PBE run on GaAlO3 (R32) finished: electron effective mass m* = 0.31 m_0
PBE run on HfZrGe2O8 (I-4m2) finished: electron effective mass m* = 0.49 m_0
LDA run on cubic CsPbBr3 (Pm-3m) finished: electron effective mass m* = 0.20 m_0
r²SCAN+D3(BJ)-ATM run on Sn3Se2S4 (P-1), isolated sheet, thickness of 2 layers (remark: doubtful) finished: electron effective mass m* = 0.37 m_0
r²SCAN+D3(BJ)-ATM run on Sn4SSe7 (Pm) (remark: doubtful: the k-points may have missed a band edge, or a crossing of bands) finished: electron effective mass m* = 0.35 m_0
PBE+D3(BJ) run on Sb4S3Te2Se (Pm) finished: electron effective mass m* = 0.26 m_0
PBEsol+U run on Cu4IBr3 (P-43m) finished: electron effective mass m* = 0.19 m_0
PBE+D3(BJ) run on alpha-HgI2 (P42/nmc), sheet, 3 layers finished: electron effective mass m* = 0.24 m_0